Computed values

r2SCAN meta-GGA run on Y2Cu2O5(010) surface (space group C2/m, no. 12), film thickness 5.8 Å finished: avg. NN distance rNN = 1.947 angstrom, film thickness measured between the outermost atomic centers = 3.978 angstrom, separation of the closest pair of atoms = 1.812 angstrom
r2SCAN meta-GGA run on LaIrGe2Si(100) surface (space group I4mm, no. 107), film thickness 8.8 Å finished: avg. NN distance rNN = 2.549 angstrom, film thickness measured between the outermost atomic centers = 6.960 angstrom, separation of the closest pair of atoms = 2.317 angstrom
r2SCAN meta-GGA run on Ag2V3S6Se(10-10) surface (space group P-62m, no. 189), film thickness 9.4 Å (remark: doubtful) finished: avg. NN distance rNN = 2.355 angstrom, film thickness measured between the outermost atomic centers = 8.170 angstrom, separation of the closest pair of atoms = 2.240 angstrom
r2SCAN meta-GGA run on PdS(101) surface (space group P42/mmc, no. 131), film thickness 15.1 Å finished: avg. NN distance rNN = 2.301 angstrom, film thickness measured between the outermost atomic centers = 13.48 angstrom, separation of the closest pair of atoms = 2.240 angstrom
r2SCAN meta-GGA run on Ta6W5Ru(001) surface (space group Immm, no. 71), film thickness 13.6 Å finished: avg. NN distance rNN = 2.744 angstrom, film thickness measured between the outermost atomic centers = 11.28 angstrom, separation of the closest pair of atoms = 2.706 angstrom
HSE06 hybrid DFT run on HgZn2Se2Te(11-20) surface (space group P3m1, no. 156), film thickness 8.4 Å finished: avg. NN distance rNN = 2.486 angstrom, film thickness measured between the outermost atomic centers = 7.001 angstrom, separation of the closest pair of atoms = 2.394 angstrom
HSE06 hybrid DFT run on TiSiO4(010) surface (space group P21/c, no. 14), film thickness 8.8 Å finished: avg. NN distance rNN = 1.750 angstrom, film thickness measured between the outermost atomic centers = 8.392 angstrom, separation of the closest pair of atoms = 1.688 angstrom
DFT (PBEsol) run on TiZn3, (0001) surface slab, t ≈ 8 Å, outermost Zn atoms replaced with Pt finished: avg. NN distance rNN = 2.624 angstrom, geometric thickness (center to center of the outermost atoms) = 6.625 angstrom, nearest-neighbour separation between a substitutional atom and the host film = 2.576 angstrom
HSE06 hybrid DFT run on InGa3Al2N6 (space group C2), (100) surface, 9.6 Å film finished: avg. NN distance rNN = 1.883 angstrom, film thickness measured between the outermost atomic centers = 8.290 angstrom, separation of the closest pair of atoms = 1.792 angstrom
r2SCAN meta-GGA run on MoCoGe (space group Pnma), (001) surface, 3.5 Å film finished: avg. NN distance rNN = 2.352 angstrom, film thickness measured between the outermost atomic centers = 2.582 angstrom, separation of the closest pair of atoms = 2.311 angstrom
r2SCAN meta-GGA run on Mo2VO6(001) surface (space group P42/mnm, no. 136), film thickness 8.3 Å (remark: doubtful) finished: avg. NN distance rNN = 1.901 angstrom
HSE06 hybrid DFT run on BaBi2O6(010) surface (space group Fddd, no. 70), film thickness 4.0 Å finished: avg. NN distance rNN = 2.070 angstrom, film thickness measured between the outermost atomic centers = 2.373 angstrom, separation of the closest pair of atoms = 1.953 angstrom
r2SCAN meta-GGA run on MgYAl(10-10) surface (space group P63/mmc, no. 194), film thickness 4.4 Å finished: avg. NN distance rNN = 2.992 angstrom, film thickness measured between the outermost atomic centers = 3.347 angstrom, separation of the closest pair of atoms = 2.945 angstrom
r2SCAN meta-GGA run on Mg5HfAg4(110) surface (space group P4/mmm, no. 123), film thickness 4.5 Å finished: avg. NN distance rNN = 2.812 angstrom, film thickness measured between the outermost atomic centers = 2.929 angstrom, separation of the closest pair of atoms = 2.789 angstrom
DFT (PBEsol) run on Mn2ZnC, (11-20) surface slab, around 8 Å in thickness, indices relative to the ordered structure's axes, outermost Mn exchanged for Fe finished: avg. NN distance rNN = 2.035 angstrom, geometric thickness (center to center of the outermost atoms) = 7.119 angstrom, nearest-neighbour separation between a substitutional atom and the host film = 1.802 angstrom
HSE06 hybrid DFT run on Zr2NiS4(010) surface (space group Cm, no. 8), film thickness 7.3 Å finished: avg. NN distance rNN = 2.301 angstrom, film thickness measured between the outermost atomic centers = 6.093 angstrom, separation of the closest pair of atoms = 2.130 angstrom